reaction RuO(dmpd)* → RuO* + dmpd* on Ru(10-11), dmpd: 2,4-dimethylpentadienyl
functional: r²SCAN+rVV10//rev-vdW-DF2
remark: the same calculation in rev-vdW-DF2 missed its lab check
ETS − EIS, with the adsorbed reactant as initial state: 0.50 eV

dissociation of adsorbed NH3 into adsorbed NH2 and H on Cl-precovered Mo(110) (8.9 Cl atoms per nm²), cell cross-section 1.12 nm^2
functional: r²SCAN+rVV10//rev-vdW-DF2
remark: the same calculation in rev-vdW-DF2 missed its lab check on clean surfaces' barriers; the layer rearranges into a higher form than its reference, and a lower one may exist; the barrier may be too high, as the path starts above the reactants' lowest state
ETS − EIS, with the adsorbed reactant as initial state: 1.14 eV
reverse barrier referenced to the products adsorbed separately: 1.15 eV